First-principles data

formula & symmetry & case & theory & remark & result \\
\hline
O vacancy with added N near the interface of amorphous SiO$_{2}$ on β-Ga$_{2}$O$_{3}$($\bar{2}$01) & - & distance into β-Ga$_{2}$O$_{3}$ from interface 1: 1.0 Å & HSE06 & one site in one model & net spin moment (charge state -1) 0.00 μB; length of the N atom's shortest bond, to Si (charge state -1) 1.726 Å; intrinsic atomic orbital (IAO) charge of the N atom (charge state -1) -0.98 e \\
unsupported 3-cation-layer (010) slab cleaved from ferroelectric o-HfO$_{2}$ (Pca21) & - & polar axis along c, clean surfaces & HSE06 on r²SCAN+rVV10 geometries & not checked against measurements; it may have no barrier to the lower form; only metastable & magnitude of the difference between its faces' vacuum levels 0.24 eV \\
pristine β-Si$_{3}$N$_{4}$(10$\bar{1}$0) & - & C atom (bonded to 3 H, and to Si of the surface) of intact adsorbed GaMe3, 0.76 nm⁻² coverage & PBEsol ΔSCF on r²SCAN+rVV10 geometries & not checked against measurements; partly dissociated, with a bond stretched by over 18%; at best metastable, as a reacted form is lower; less sure, as electrons probably drifted into a level that the hole pulls down & core-level C 1s binding-energy shift (relative to C bonded to 3 H and Ga in gaseous GaMe3) 1.86 eV \\
Si(100)-2×1 surface saturated with H–Si–Si–OH dimers, all oriented the same way within a row & - & C atom (in a molecule with no bond to the surface; bonded to 3 F and C) of intact adsorbed CF3COOH, 0.85 nm⁻² coverage & HSE06 ΔSCF on r²SCAN+rVV10 geometries & not checked against measurements; the surface is metastable, as it has a lower form; at best metastable, as a reacted form is lower; less sure, as electrons probably drifted into a level that the hole pulls down & core-level C 1s binding-energy shift (relative to C bonded to 3 F and C in gaseous CF3COOH) -1.60 eV \\
fourth transition structure for aqueous hydrolysis of Si-O in Si(OSiH$_{3}$)$_{2}$(OH)-OH, as a cluster model of SiO$_{2}$ & - & 3 further explicit waters, in pure water, associative path; at this point: Si-O breaks & B3LYP-D4/C-PCM & - & Si-O distance (bond to the leaving group) 2.271 Å; magnitude of the imaginary frequency 127 cm-1 \\
cubic BN (F-43m) doped with Se on 1.56% of the N sites (1.3×10²¹ cm⁻³) & - & neutral dopants arranged periodically, fixed undoped r2SCAN cell, without spin-orbit interaction & r²SCAN & not checked against measurements & Fermi level above the conduction band edge (undoped host with as many electrons in rigid bands) 0.480 eV; density of states at the Fermi level (undoped host with as many electrons in rigid bands) 4.4e+21 per eV per cm³ \\
acid-mediated (H$_{3}$O⁺) hydrolytic rupture of the Ge–O bond in the oxidized-SiGe model compound GeF$_{3}$-OSiH$_{3}$ in water & - & 3 additional explicit water molecules, 1 M etchant, associative mechanism & ωB97M-V/C-PCM//B3LYP-D4 & this method missed its lab check; no saddle was found, so a constrained structure stands in for it & Gibbs energy of the first transition state relative to the separated reactants (Ge-O forms and H transfer, 25 °C) 40.1 kJ/mol \\
vapor-phase conversion of RuCl₄ to Ru(CH₃N(CH₃)NH)Cl₃ by protonolysis with (CH₃)₂NNH₂ (byproduct HCl) & - & - & PW6B95-D3(BJ)//ωB97X-D3(BJ) & the same calculation in ωB97M-V missed its lab check on transition metals' reaction enthalpies; a ground state's spin is unsure & reaction enthalpy at 298 K -65.4 kJ/mol \\
Co(EtCp)2 adsorbed on Co/Si-terminated CoSi2(110) & - & - & r²SCAN+rVV10//rev-vdW-DF2 & the same calculation in rev-vdW-DF2 missed its lab check on binding energies & harmonic free energy of adsorption at 10 Pa (200 °C) -0.19 eV; harmonic free energy of adsorption at 10 Pa (300 °C) 0.12 eV; harmonic free energy of adsorption at 10 Pa (400 °C) 0.42 eV \\
amorphous In-Zn oxide (In:Zn = 2:1) & - & In atom (bonded to 5 O; 3.75 Å from the defect) at an O vacancy holding one H (charge +1; as H on metal; the missing O was bonded to 4 In and 1 Zn; nearest metals Zn at 2.1 Å, In at 2.3 Å, In at 2.3 Å, In at 2.5 Å and In at 2.7 Å) & r²SCAN & such values missed their lab check, which had only other elements; a learned potential made the glass & quadrupole coupling C_Q of ¹¹⁵In -215 MHz; field-gradient asymmetry η 0.55 \\
wurtzite GaN & P63mc & O on N's site next to Zn on Ga's site, in its lowest form at each charge & r²SCAN & not checked against measurements & relaxation volume (charge 0) 1.5 Å³; slope of the formation energy with tensile biaxial strain in the (001) plane (charge 0) -31 meV/%; slope of the formation energy with tensile strain under uniaxial stress along [100] (charge 0, minimum over orientations) -12 meV/%; slope of the formation energy with tensile strain under uniaxial stress along [100] (charge 0, maximum over orientations) -9 meV/% \\
AlCl₃* → AlCl₂* + Cl* on NiAl(110) (Al/Ni-terminated) with 3.0 nm⁻² of preadsorbed N,N'-dimethylacetamidinate & - & 1.64 nm² cell, Me-amd: N,N'-dimethylacetamidinate & optB88-vdW//rev-vdW-DF2 & the same calculation in rev-vdW-DF2 missed its lab check on clean surfaces' barriers & activation barrier from the adsorbed reactant 0.19 eV \\
α-cristobalite SiO2(101) with 4.9 single silanols per nm² & - & band of the O-H stretch of OH bonded to Hf and Si (one mode per cell) at the reacting site after the step O-HfCl3* + O → O-HfOCl2* + Cl (earlier: HfCl4 binds at O-H and loses Cl as HCl), 1.6 nm² cell & r²SCAN+rVV10 & the product may have lower forms & mean length of the stretching bonds 0.969 Å; Cartesian force constant between the bond's two atoms (along the bond) 46.6 eV/Å² \\
Ir(CH$_{2}$CHCH$_{2}$)(CO)$_{3}$* on H-precovered Ir(211), 5.5 H nm⁻² & - & surface cell area 1.82 nm² & RPBE//rev-vdW-DF2 & the same calculation in rev-vdW-DF2 missed its lab check on clean surfaces; an adsorbed state may be short-lived; it may split as it lands & adsorption energy (negative if bound) -1.11 eV; change in adsorption energy from the clean surface (positive if weaker) 0.61 eV \\
gas-phase addition reaction of WOF$_{4}$ with HF giving W(OH)F$_{5}$ & - & - & ωB97M-V//ωB97X-D3(BJ) (ωB97X-V for some structures) & - & Eckart tunneling factor at the highest transition state (100 °C) 2.5; Eckart tunneling factor at the highest transition state (200 °C) 1.7; Eckart tunneling factor at the highest transition state (300 °C) 1.4; Eckart tunneling factor at the highest transition state (400 °C) 1.3 \\
gaseous NbCl5(NCMe) & - & name: (acetonitrile)pentachloroniobium & binary-encounter-Bethe (BEB) theory on G0W0 levels//ωB97X-D3(BJ) & not checked against measurements & peak total electron-impact ionization cross section 29.1 Å²; electron energy at the peak of the ionization cross section 69 eV \\
cristobalite-like germanium(IV) selenide & I$\bar{4}$2d, tetragonal & point defect $\mathrm{Ta_{i}}$ & DD-RSH-CAM & - & distance from the Ta atom to its nearest neighbour, Se (charge -4) 2.48 Å; distance from the Ta atom to its nearest neighbour, Se (charge -5) 2.31 Å \\
HfSiO4 & I41/amd & Bi on Hf's site, net spin 0 μB at charge +1 and 1 μB at charge 0 & DD-r²SCAN & - & mass-weighted displacement ΔQ between the charge states (+1/0) 1.55 amu^½ Å; largest displacement of an atom between the charge states (+1/0) 0.09 Å \\
the reaction MoBr4* + Si* → MoBr3* + SiBr* on Si-terminated tetragonal MoSi2(112) precovered with 16.9 Si per nm² & - & 1.24 nm² cell & rev-vdW-DF2 & this method missed its lab check on clean surfaces' barriers; the layer has a lower arrangement that the search missed; the surface itself rearranges; the layer rearranges into a lower form than its reference; the clean surface's value is doubtful & energy of the transition state less that on the clean surface, both relative to the gas -0.61 eV \\
diffusion of C toward the bulk at the Si/Ti-terminated TiSi(210) surface & - & axes b < c < a, 1.0 C atoms/nm², from its most stable site up to 2.15 Å deep to that 2.15 to 4.3 Å deep & RPBE + harmonic transition-state theory on rescaled rev-vdW-DF2 geometries and vibrations & not checked against measurements; a host atom moved far off its site & log10 of the rate constant in s⁻¹ (200 °C) -5.4; log10 of the rate constant in s⁻¹ (300 °C) -2.2; log10 of the rate constant in s⁻¹ (400 °C) 0.0 \\
decomposition of SiH$_{3}$CH$_{3}$* to CH$_{3}$* + SiH$_{3}$* on amidinate-covered Ni/Si-terminated NiSi(111) at 1.3 iPr-amd/nm² & - & 1.54 nm² cell, iPr-amd: N,N'-diisopropylacetamidinate & harmonic transition-state theory on optB88-vdW//rev-vdW-DF2 & the same calculation in rev-vdW-DF2 missed its lab check on clean surfaces' barriers; only an estimate, as no saddle converged & log10 of the backward rate constant in s⁻¹ (300 °C, per site at unit coverages) -8.0; log10 of the reaction probability per collision from the gas (300 °C, if the layer doesn't block it) -12.2 \\
fivefold-coordinated site on ScF$_{3}$(100) & - & reaction Sc* + F* + Hacnac(g) → Sc(acnac)* + HF(g) (acnac = 4-iminopent-2-en-2-olate) at a top Sc atom (originally bonded to 5 F), 1.62 nm² surface cell & HSE06-D3(BJ)//r²SCAN+rVV10 & not checked against measurements; includes a rearrangement of the surface & reaction energy of the ligand's uptake -0.44 eV \\
wet-etch step in which aqueous F⁻ together with NH$_{4}$⁺ breaks the Si-Ge bond of Si(GeH$_{3}$)$_{2}$(OH)-GeH$_{3}$ (cluster model for SiGe) & - & associative route in 1 M pre-associated etchant with 3 extra explicit solvent waters & ωB97M-V/C-PCM//B3LYP-D4 & this method missed its lab check & Gibbs energy of the reactant complex relative to the separated reactants (25 °C) 24.0 kJ/mol; Gibbs energy of the first intermediate relative to the separated reactants (adduct, 25 °C) 25.5 kJ/mol; Gibbs energy of the second transition state relative to the separated reactants (Si-Ge breaks, 25 °C) 41.2 kJ/mol; Gibbs energy of the second intermediate relative to the separated reactants (with the bond broken and a new group on the center, 25 °C) 42.4 kJ/mol; Gibbs energy of the third transition state relative to the separated reactants (H transfer, 25 °C) 35.2 kJ/mol; Gibbs energy of the product complex relative to the separated reactants (25 °C) -47.4 kJ/mol \\
the gas-phase abstraction Ti(CH3)Cl3 + SiH3 → Ti(CH3)Cl2 + SiH3Cl & - & - & CCSD(T)//ωB97X-D3(BJ) & the same calculation in ωB97M-V missed its lab check on transition metals' reaction enthalpies & reaction enthalpy at 298 K -40.2 kJ/mol \\
hexagonal molybdenum monocarbide & P$\bar{6}$m2, hexagonal & Ta hopping between interstitial positions & r²SCAN & - & Bader charge of Ta (in the lowest state) 1.81 e; magnetic moment of Ta (in the lowest state) 0 μB; relaxation volume (in the lowest state) 20.9 Å³; shortest Ta-C distance (in the lowest state) 2.20 Å; shortest Ta-Mo distance (in the lowest state) 2.82 Å \\
a-InZnO (In:Zn = 1:5) & - & O atom (neighbours Zn at 2.02 Å (which has 4 O), Zn at 2.06 Å (4 O), Zn at 2.07 Å (4 O), Zn at 2.11 Å (4 O), Zn at 2.16 Å (5 O)), non-defective cell, melt-quench realization 5, spectrum broadened by 1 eV, photon energies calibrated using the experimental ZnO peak & LAK with a full core hole on r²SCAN geometries & not checked against measurements; a learned potential made the glass & peak cross-section of the O K-edge absorption (1st of 2 peaks) 1.33 Mb; peak cross-section of the O K-edge absorption (2nd of 2 peaks) 0.39 Mb \\
monoclinic zirconium oxide & P2$_{1}$/c, monoclinic & $\mathrm{Cl_{O}}$–$\mathrm{N_{O}}$ pair, charge +1, spin 1/2, on the O site with 3 Zr at a mean 2.09 Å and the O site with 3 Zr at a mean 2.09 Å, about C1 symmetry, nucleus: Zr with 5 O at 2.04 to 2.24 Å, 1 N at 2.16 Å and 1 Cl at 2.63 Å, 2.16 Å from the atom with the most spin & r²SCAN on HSE06 geometries & this charge is never the stable one & net spin on the atom (in its Voronoi cell) -0.009 electrons \\
rutile titanium(IV) oxide & - & point defect $\mathrm{Ni_{Ti}}$, charge +1, spin 1/2, about C1 symmetry, nucleus: Ni with 6 O at 1.85 to 1.89 Å, part of the defect, 1.85 Å from the atom with the most spin & r²SCAN on HSE06 geometries & transition-metal guests' couplings missed their lab check; this charge is never the stable one; the ground state is unsure & isotropic ⁶¹Ni hyperfine coupling a 17.7 MHz; axial ⁶¹Ni hyperfine coupling b (A∥ = a + 2b) -3.06 MHz \\
clean InP(110) & - & neutral Si atom on In's site, 1.47 nm² cell & r²SCAN+rVV10 & this method missed its lab check; may include the trapping of the dopant's carrier & segregation energy from the sixth atomic layer to the top atomic layer (negative if favourable) -0.83 eV; segregation energy from the sixth atomic layer to the second atomic layer (negative if favourable) -0.70 eV; segregation energy from the sixth atomic layer to the third atomic layer (negative if favourable) -0.46 eV; segregation energy from the sixth atomic layer to the fourth atomic layer (negative if favourable) -0.19 eV \\
a 3-atom Pd cluster on bare GaAs(110) & - & lowest heaped or upright form & r²SCAN+rVV10 & an atom lies within the surface; the heaped form may be barely stable, or a saddle & shortest Pd-Pd distance within the cluster 2.71 Å; shortest distance to a surface As atom 2.38 Å; net Bader charge on the cluster -0.65 e; net Hirshfeld spin moment on the cluster 0.0 μB; adhesion energy against the free cluster frozen in this shape (positive if bound) 8.10 eV \\
4H-carborundum & - & $\mathrm{B_{Si}}$–$\mathrm{Be_{Si}}$ pair, energetically preferred configuration in each charge state & DD-r²SCAN & the pair may not be bound; not checked against measurements & relaxation volume (charge -2, Fermi level at the valence band top) -5.6 Å³; relaxation volume (charge -2, Fermi level at the conduction band bottom) -6.5 Å³; slope of the formation energy with tensile biaxial strain in the (001) plane (charge -2, Fermi level at the valence band top) 215 meV/%; slope of the formation energy with tensile strain under uniaxial stress along [100] (charge -2, Fermi level at the valence band top, minimum over orientations) 74 meV/%; slope of the formation energy with tensile strain under uniaxial stress along [100] (charge -2, Fermi level at the valence band top, maximum over orientations) 92 meV/% \\
H-terminated Ge(110) (one H per surface Ge atom) & - & etch step (*Ge)(*GeH)2Ge(NH2) + HCl(g) → (*Ge)(*GeH)GeCl(NH2) + *GeH2 (HCl breaking the Ge-Ge chain bond), 1.36 nm² surface cell & transition-state theory on rev-vdW-DF2//r²SCAN+rVV10 & r2SCAN+rVV10 missed its lab check on barriers; a higher saddle may lie on the way; a proton is already shared or passed in the adsorbed state & log10 of the rate constant of crossing the barrier in s⁻¹ (from the adsorbed state, 25 °C) -17.8; log10 of the rate constant of crossing the barrier in s⁻¹ (from the adsorbed state, 250 °C) -4.5; log10 of the rate constant of crossing the barrier in s⁻¹ (from the adsorbed state, 600 °C) 2.7 \\